GaAlAs<sub>2</sub> (space group P-4m2) in which Cd replaces 6.25% of the Al atoms (6.8×10²⁰ cm⁻³), ordered alloy phase, periodic dopants in the neutral charge state, undoped r2SCAN lattice vectors, spin-orbit effects omitted / HSE06 on r²SCAN geometries (remark: this method missed its lab check) / ΔE<sub>BM</sub> (pristine host, rigid-band model, equal hole density): 0.254 eV / Drude effective mass for an equal density of holes in the rigid bands of the undoped host: 0.470 m₀ / unscreened free-carrier plasma energy from rigid emptying of the undoped host's valence bands to the same hole concentration: 1.42 eV
ZnTe (F-43m) with As on 3.12% of the Te sites (5.6×10²⁰ cm⁻³), periodic array of neutral dopants, at the undoped r2SCAN+rVV10 lattice, no spin-orbit coupling / DFT-r2SCAN (remark: the same calculation in HSE06 missed its lab check) / ΔE<sub>BM</sub> (pristine host, rigid-band model, equal hole density): 0.290 eV / Drude effective mass for an equal density of holes in the rigid bands of the undoped host: 0.522 m₀ / unscreened free-carrier plasma energy from rigid emptying of the undoped host's valence bands to the same hole concentration: 1.21 eV
InAs (F-43m) with Ca on 6.25% of the In sites (1.1×10²¹ cm⁻³), periodic array of neutral dopants, at the undoped r2SCAN+rVV10 lattice, no spin-orbit coupling / LAK on r²SCAN geometries (remark: the same calculation in HSE06 missed its lab check) / increase in the optical absorption threshold energy: 0.690 eV / hole optical mass: 0.681 m₀ / ω<sub>p</sub> (unscreened): 1.50 eV
ZnSe (F-43m) with N replacing 1.56% of the Se atoms (3.4×10²⁰ cm⁻³), non-SOC calculation, ordered array of neutral impurities, host at its undoped r2SCAN lattice constants / TASK on r²SCAN geometries (remark: the same calculation in HSE06 missed its lab check) / ΔE<sub>BM</sub> (pristine host, rigid-band model, equal hole density): 0.172 eV / Drude effective mass for an equal density of holes in the rigid bands of the undoped host: 0.680 m₀ / unscreened free-carrier plasma energy from rigid emptying of the undoped host's valence bands to the same hole concentration: 0.834 eV
ZnTe (F-43m) at 6.25% Na occupancy of the Zn site (1.1×10²¹ Na atoms per cm³), neutral dopants in a periodic supercell, lattice constants fixed at the undoped r2SCAN+rVV10 values, without SOC / HSE06 on r²SCAN geometries (remark: this method missed its lab check) / increase in the optical absorption threshold energy: 0.460 eV / hole optical mass: 0.612 m₀ / ω<sub>p</sub> (unscreened): 1.58 eV
ZnTe (F-43m) at 6.25% Br occupancy of the Te site (1.1×10²¹ Br atoms per cm³), neutral dopants in a periodic supercell, lattice constants fixed at the undoped r2SCAN+rVV10 values, without SOC / DFT-r2SCAN (remark: the same calculation in HSE06 missed its lab check) / rigid-band blue shift of the absorption edge of the undoped host at the same electron density: 0.777 eV / rigid-band electron optical effective mass of the undoped host at equal carrier density: 0.283 m₀ / unscreened Drude plasma frequency of the pure host with equivalent rigid-band electron doping: 2.33 eV
wz-CdSe (P6_3mc) with 2.78% Ga substitution on the Cd sublattice, 4.9×10²⁰ cm⁻³, neutral dopants in a periodic supercell, lattice constants fixed at the undoped r2SCAN+rVV10 values, without SOC / TASK on r²SCAN geometries (remark: the same calculation in HSE06 missed its lab check) / rigid-band blue shift of the absorption edge of the undoped host at the same electron density: 1.101 eV / rigid-band electron optical effective mass of the undoped host at equal carrier density: 0.341 m₀ / unscreened Drude plasma frequency of the pure host with equivalent rigid-band electron doping: 1.41 eV
R3m InGaZnO<sub>4</sub> with 11.1% of the Zn atoms replaced by Ta (1.4×10²¹ cm⁻³), crystal with separate Ga and Zn layers, neutral dopants in a periodic supercell, undoped r2SCAN lattice parameters, C<sub>s</sub> site symmetry, without SOC / TASK on r²SCAN geometries (remark: the same calculation in HSE06 missed its lab check; another form is close in energy, and other methods may prefer it) / rigid-band blue shift of the absorption edge of the undoped host at the same electron density: 1.798 eV / rigid-band electron optical effective mass of the undoped host at equal carrier density: 0.639 m₀ / unscreened Drude plasma frequency of the pure host with equivalent rigid-band electron doping: 2.43 eV
ZnTe (F-43m) with Cl on 1.56% of the Te sites (2.8×10²⁰ cm⁻³), periodic array of neutral dopants, at the undoped r2SCAN+rVV10 lattice, no spin-orbit coupling / TASK on r²SCAN geometries (remark: the same calculation in HSE06 missed its lab check; the sampled k-points may miss some valleys) / absorption-edge upshift ΔE (undoped host + jellium, same electron concentration n): 0.426 eV / m*<sub>e</sub>,opt of the undoped host at matched carrier density with jellium compensation: 0.250 m₀ / intraband plasma frequency of the pure host at equal electron doping with a homogeneous neutralizing background: 1.24 eV
γ-InSe (R3m) with Cl on 3.12% of the Se sites (5.3×10²⁰ cm⁻³), bulk layered crystal, periodic array of neutral dopants, site beside 3 In (in its layer's upper half, along z), at the undoped r2SCAN+rVV10 lattice, no spin-orbit coupling / r²SCAN on r²SCAN+rVV10 geometries (remark: the same calculation in HSE06 missed its lab check; the sampled k-points may miss some valleys) / absorption-edge upshift ΔE (undoped host + jellium, same electron concentration n): 0.875 eV / m*<sub>e</sub>,opt of the undoped host at matched carrier density with jellium compensation: 0.344 m₀ / intraband plasma frequency of the pure host at equal electron doping with a homogeneous neutralizing background: 1.46 eV
Sb_Sn-doped Zn<sub>2</sub>SnO<sub>4</sub> (P<sub>4122</sub>) at 12.5% site fraction, 1.5×10²¹ Sb/cm³, non-SOC calculation, ordered array of neutral impurities, host at its undoped r2SCAN lattice constants / HSE06 on r²SCAN geometries (remark: this method missed its lab check) / rigid-band blue shift of the absorption edge of the undoped host at the same electron density: 1.384 eV / rigid-band electron optical effective mass of the undoped host at equal carrier density: 0.454 m₀ / unscreened Drude plasma frequency of the pure host with equivalent rigid-band electron doping: 2.17 eV
Zn2SnO4 (P4122) with In on 3.12% of the Zn sites (7.7×10²⁰ cm⁻³), periodic array of neutral dopants, site beside 6 O, at the undoped r2SCAN lattice, site symmetry 2, no spin-orbit coupling / LAK on r²SCAN geometries (remark: the same calculation in HSE06 missed its lab check; another form is close in energy, and other methods may prefer it) / rigid-band blue shift of the absorption edge of the undoped host at the same electron density: 0.942 eV / rigid-band electron optical effective mass of the undoped host at equal carrier density: 0.400 m₀ / unscreened Drude plasma frequency of the pure host with equivalent rigid-band electron doping: 1.63 eV
MgZnO<sub>2</sub>(Pmc21):Sb_Zn 6.25%, 1.3×10²¹ cm⁻³, chemically ordered alloy, neutral supercell dopants, host r2SCAN lattice constants, m site symmetry, SOC neglected / DFT-r2SCAN (remark: the same calculation in HSE06 missed its lab check; another form is close in energy, and other methods may prefer it) / rigid-band blue shift of the absorption edge of the undoped host at the same electron density: 1.109 eV / rigid-band electron optical effective mass of the undoped host at equal carrier density: 0.506 m₀ / unscreened Drude plasma frequency of the pure host with equivalent rigid-band electron doping: 1.90 eV
ZnTe (F-43m) with Cu on 6.25% of the Zn sites (1.1×10²¹ cm⁻³), periodic array of neutral dopants, at the undoped r2SCAN+rVV10 lattice, no spin-orbit coupling / DFT-r2SCAN (remark: the same calculation in HSE06 missed its lab check) / increase in the optical absorption threshold energy: 0.271 eV
R3m InGaZnO<sub>4</sub> with 11.1% of the Ga atoms replaced by Ta (1.4×10²¹ cm⁻³), crystal with separate Ga and Zn layers, neutral dopants in a periodic supercell, undoped r2SCAN lattice parameters, C<sub>s</sub> site symmetry, without SOC / TASK on r²SCAN geometries (remark: the same calculation in HSE06 missed its lab check; another form is close in energy, and other methods may prefer it) / rigid-band blue shift of the absorption edge of the undoped host at the same electron density: 1.798 eV / rigid-band electron optical effective mass of the undoped host at equal carrier density: 0.639 m₀ / unscreened Drude plasma frequency of the pure host with equivalent rigid-band electron doping: 2.43 eV
GaAs (F-43m) at 6.25% Sn occupancy of the As site (1.4×10²¹ Sn atoms per cm³), non-SOC calculation, ordered array of neutral impurities, host at its undoped r2SCAN lattice constants / DFT-r2SCAN (remark: the same calculation in HSE06 missed its lab check) / ΔE<sub>BM</sub> (pristine host, rigid-band model, equal hole density): 0.641 eV / Drude effective mass for an equal density of holes in the rigid bands of the undoped host: 0.435 m₀ / unscreened free-carrier plasma energy from rigid emptying of the undoped host's valence bands to the same hole concentration: 2.09 eV